DFT results

Pt₃Mo in No. 139
functional: rMS-RPBEl
energy of formation: -0.32 eV/atom

Ti₂Hf₂SSe₇ in No. 156
functional: DFT-r2SCAN
remark: doubtful: it includes the strain energy of another functional's geometry
energy of formation: -1.44 eV/atom

AgYBaS₂Se in No. 63
functional: r²SCAN+rVV10+SOC
volume: 25.2 Å³/atom

Ga₃InP₃As in No. 38, +0.5% uniaxial strain along [001]
functional: MS-B86bl
uniaxial stress, positive in tension: 0.489 GPa

MgRb₂I₃Cl in No. 71
functional: r²SCAN+D3(BJ)
static permittivity: 8.3

VTa₃ in No. 10
functional: DFT-r2SCAN
volume: 17.0 Å³/atom

Cs₃ClBr₂ in No. 164
functional: RPA@r²SCAN
energy of formation: -2.18 eV/atom

NiFe₂Te₃ in No. 167
functional: DFT-r2SCAN
density: 8.763 g/cm³
mean distance to the nearest neighbour: 2.591 Å
lattice constant a: 6.757 Å
lattice constant c: 15.91 Å
mean distance from Fe to its 8 nearest neighbours: 2.623 Å
mean distance from Ni to its 8 nearest neighbours: 2.626 Å

ScGaAlN3 in P3m1
functional: DFT-PBEsol
bulk modulus: 232 GPa

Bi₅Ti₂Se₁₂ in No. 12
functional: DFT (LDA)
energy of formation: -0.46 eV/atom

In2S2Se in Imm2
functional: DFT-PBEsol
remark: without LO-TO splitting
top optical phonon: 293 cm-1

AlInPAs in No. 25, -3.6% biaxial strain in the (010) plane
functional: DFT-PBEsol
energy relative to the unstrained cell: 26.57 meV/atom
mean in-plane stress, positive in tension: -4.947 GPa

Os4Al3Si in P4/mmm
functional: PET-OMat-S (machine-learned potential)
elastic constant C44: 122.9 GPa
Poisson's ratio (Hill average): 0.302
longitudinal speed of sound in a polycrystal: 5.366 km/s
transverse speed of sound in a polycrystal: 2.856 km/s
elastic Debye temperature: 398.7 K

Zr₂As in No. 139, +2% uniaxial strain along [001]
functional: DFT-PBEsol
remark: without LO-TO splitting
top optical phonon: 282 cm-1

Na2Ag2TiSe4 in C222
functional: DFT-HSE06
remark: doubtful: it includes the strain energy of another functional's geometry
energy of formation: -0.90 eV/atom

Pb₃CdSe₃Te in No. 160
functional: DFT-HSE06
theoretical smallest direct gap: 2.133 eV

CdCaTe2 in P4/mmm
functional: HISS
elastic constant C13: 25.54 GPa
elastic constant C33: 88.16 GPa
elastic constant C44: 20.18 GPa
Poisson's ratio (Hill average): 0.272
longitudinal speed of sound in a polycrystal: 3.772 km/s
transverse speed of sound in a polycrystal: 2.111 km/s

CuIr₂Ta in No. 139, +1.6% biaxial strain in the (001) plane
functional: PET-MAD-S 1.6 (machine-learned potential)
volume: 14.8 Å³/atom

C₃BrN in No. 11
functional: HSE06+D3
volume: 20.5 Å³/atom

γ-Si₃N₄ in No. 227, +5.4% shear strain between [001] and [110]
functional: DFT-r2SCAN
energy relative to the unstrained cell: 26.96 meV/atom
shear stress: 19.36 GPa

V₂WTaGe₂ in No. 99
functional: DFT-r2SCAN
remark: without LO-TO splitting
top optical phonon: 333 cm-1

GaSrB₂O₆ in No. 148
functional: DFT-PBEsol
volume: 11.3 Å³/atom

ZnP₂ in No. 98
functional: TPSS
remark: doubtful: it includes the strain energy of another functional's geometry
energy of formation: -0.16 eV/atom
observed: ZnP2 (phase not stated): formation enthalpy -24.3 kcal/mol (298 K)

AgBSe2 in C2/m
functional: DFT-HSE06
density of states within about 0.2 eV of the Fermi level: 0.250 states/eV per atom

In₄Cu₂SbPSe₄ in No. 21
functional: DFT-r2SCAN
density: 5.522 g/cm³
mean distance to the nearest neighbour: 2.520 Å
lattice constant a: 6.019 Å
lattice constant b: 17.52 Å
lattice constant c: 6.015 Å
mean distance from the Se site to its 4 nearest neighbours: 2.548 Å

La₂Ag₂ON₃ in No. 6
functional: DFT-PBEsol
density of states within about 0.2 eV of the Fermi level: 0.510 states/eV per atom
shear modulus (Hill average): 52.03 GPa
Young's modulus (Hill average): 134.5 GPa
Poisson's ratio (Hill average): 0.292
longitudinal speed of sound in a polycrystal: 4.732 km/s
transverse speed of sound in a polycrystal: 2.563 km/s

CuAuCa₂P₂ in No. 187, +1% biaxial strain in the (10-10) plane
functional: LAK
density of states within about 0.2 eV of the Fermi level: 0.152 states/eV per atom

RuNbK₂O₆ in No. 123
functional: MACE-MPA-0 (machine-learned potential)
remark: without LO-TO splitting
top optical phonon: 751 cm-1

Zr₃S₂Se₄ in No. 164
functional: rVV10
lowest optical phonon at the zone centre (negative if imaginary): 21.63 cm⁻¹

Fe₂YS₃ in No. 164
functional: TM
remark: not the ground state
energy of formation: -0.87 eV/atom

ScInBiO2 in I4mm, -1.2% biaxial strain in the (001) plane
functional: vdW-DF
density of states within about 0.2 eV of the Fermi level: 0.219 states/eV per atom

In2Al3P4As in R3m
functional: GFN1-xTB (tight binding)
lowest optical phonon at the zone centre (negative if imaginary): 25.41 cm⁻¹